According to r2SCAN+rVV10 with HSE06 band edges, rock-salt HoS(100) on top of tetragonal PtS(101) (remark: this method failed a lab check: a barrier's change between two metals on one substrate; 4f levels left out) has a Schottky barrier height for electrons of 0.62 eV and a Schottky barrier height for holes of 0.95 eV.
According to r2SCAN+rVV10, Pm-3n V3Sb(110) on P21/c La2SiO5(100) has a shortest distance across the interface of 1.96 angstrom and an interface dipole of 2.63 eV.
According to r2SCAN with HSE06 band edges, crystalline CrTi on amorphous HfO2 with 4.5 O/nm² between them (remark: a learned potential made the glass; doubtful) has a Schottky barrier height for holes of 4.213 eV.
According to r²SCAN, crystalline TaC on amorphous ZrO2 with 4.5 O/nm² between them (remark: a learned potential made the glass; this method failed its lab check) has a metal gate effective work function of 5.101 eV.